| crystal | case | functional | remark | thermodynamic threshold (T = 0 K) [eV] |
|---|---|---|---|---|
| MoF2Cl3⁻ + Cl dissociation channel of electron attachment to an isolated MoF2Cl4 molecule | - | r2SCAN-D4//ωB97X-D3(BJ) | not checked against measurements | -1.71 |
| dissociation of an isolated MoOBr2 molecule into MoBr2 and O⁻ upon capture of a free electron | - | r2SCAN-D4//ωB97X-D3(BJ) | not checked against measurements | 5.26 |
| gas-phase reaction e + BH(NH2) → NH2⁺ + BH + 2e | - | r2SCAN-D4//ωB97X-D3(BJ) | not checked against measurements | 16.50 |
| gas-phase DEA channel Ti(SH)3 + e⁻ → Ti(SH)2 + SH⁻ | - | CCSD(T)//ωB97X-D3(BJ) | not checked against measurements | 1.26 |
| gas-phase ion-pair formation e⁻ + InMe2(nBu) → InMe2⁻ + nBu⁺ (rearranged) + e⁻ | - | PBE0-D3(BJ)//ωB97X-D3(BJ) | not checked against measurements | 8.30 |
| the gas-phase dissociative electron attachment e⁻ + SiCl3(O2CH) → SiCl3 + O2CH⁻ | - | r2SCAN-D4//ωB97X-D3(BJ) | not checked against measurements | 1.35 |
| dissociation of an isolated Mo(O)H molecule into MoH and O⁻ upon capture of a free electron | - | B2GP-PLYP-D3(BJ)//ωB97X-D3(BJ) | not checked against measurements | 4.69 |
| gas-phase EI fragmentation AsH2(CF3) + e⁻ → [AsH(CF3)]⁺ (rearrangement ion) + H + 2e⁻ | - | B2GP-PLYP-D3(BJ)//ωB97X-D3(BJ) | not checked against measurements | 11.82 |
| polar dissociation of an isolated NbCl5(AsH3) molecule to NbCl5⁻ and AsH3⁺ by electron impact | - | PBE0-D3(BJ)//ωB97X-D3(BJ) | not checked against measurements | 7.01 |
| electron-induced dipolar dissociation (DD) of an isolated Al(NH2) molecule into Al⁺ and [NH2]⁻ | - | r2SCAN-D4//ωB97X-D3(BJ) | not checked against measurements | 9.80 |
| gas-phase EI fragmentation Si3Cl8 + e⁻ → [SiCl3SiCl2SiCl2]⁺ (rearrangement ion) + Cl + 2e⁻ | parent molecule: octachlorotrisilane | PBE0-D3(BJ)//ωB97X-D3(BJ) | not checked against measurements | 11.43 |
| gas-phase DEA channel InCl2(OH) + e⁻ → InCl2 + OH⁻ | - | PBE0-D3(BJ)//ωB97X-D3(BJ) | not checked against measurements | 1.73 |